| Compound | Symmetry | Case | Functional | Result |
|---|---|---|---|---|
| MgAl2As2S4 | P-3m1, trigonal | temperature: 300 | r²SCAN+rVV10 | highest directional κL at 300 K (r2SCAN+vdW) 31.4 W m-1 K-1; average LTC at 300 K excluding isotope scattering, from r2SCAN Boltzmann transport calculations 21.39 W m-1 K-1; four-phonon scattering fraction for heat-carrying modes at 300 K from the Boltzmann transport equation with r2SCAN 9 %; κ-weighted median phonon MFP (r2SCAN, BTE, 300 K) 75.5 nm |
| NbSCl | P6_3mc, hexagonal | temperature: 300 | r²SCAN+rVV10 | highest directional κL at 300 K (r2SCAN+vdW) 61.5 W m-1 K-1; 300 K lattice thermal conductivity (LTC) in the lowest-κ direction from r2SCAN Boltzmann transport calculations 3.00 W m-1 K-1; lattice thermal conductivity anisotropy κ_max/κ_min at 300 K (dispersion-corrected r2SCAN) 20.5; average LTC at 300 K excluding isotope scattering, from r2SCAN Boltzmann transport calculations 43.22 W m-1 K-1; mean relative phonon linewidth at 300 K (dispersion-corrected r2SCAN) 0.3 %; ratio of coherence conductivity κc to total lattice thermal conductivity κL at 300 K (BTE with the r2SCAN functional) 0.0 % |